Calculated properties

At the r²SCAN+rVV10 level, Sn at the Ni position in tetragonal LaNiO2 in P4/mmm, tetragonal (on 1 of 8 sublattice sites) shows an average DOS within approximately ±0.4 eV of the Fermi level of 0.131 states/eV per atom, a spin polarization around the Fermi energy of -12.74 %, a net μ_spin per cell of 1.929 Bohr magnetons and a maximum spin magnetic moment on a single atom of 1.146 Bohr magnetons.

At the PBEsol level, a (100) film of Au2Cu8Ge (about 13 Å thick (on the ordered crystal's own axes), with Hg for the outermost Au) shows a workfunction of 4.79 eV.

According to EAM (force field), hexagonal FeCoPt in P-6m2, hexagonal has an elastic modulus C44 of 27.57 GPa, a Poisson's ratio (Hill) of 0.381, a longitudinal sound velocity vl (polycrystalline) of 4.659 km s⁻¹, an aggregate shear-wave velocity VS of 2.041 km s⁻¹ and an elastic Debye temperature θD of 301.3 K.

At the r²SCAN+D3(BJ) level, orthorhombic Pd5CuGa6(010) surface in Cmmm, orthorhombic (thickness t = 13.0 Å) shows a specific surface energy of 1.24 J m-2.

According to HSE06, orthorhombic Pb2SeTe in Pmmn, orthorhombic has a unit-cell parameter a of 4.472 angstrom, a lattice parameter b of 6.382 angstrom, a c-axis lattice parameter of 8.964 angstrom, a theoretical density of 8.061 g/cc, a mean nearest-neighbour (NN) spacing of 3.114 angstrom and a min. internuclear distance of 3.087 angstrom.

At the PET-OMat-S (machine-learned potential) level, a neutral Te vacancy defect (site 1 of 3) in orthorhombic Sr2GeTe4 in Ama2, orthorhombic (28-atom supercell, elemental reference states) shows a defect formation enthalpy ΔHf of 1.09 eV.

According to PBEsol, Sr2LaLuF10 in C2 has an average volume per atom of 14.0 A^3/atom.

According to WC, InAl2B3N6 in Cm has a calculated largest Eg near the Fermi energy of 1.501 eV and a calculated HOMO-LUMO energy gap ΔEHL of 1.501 eV.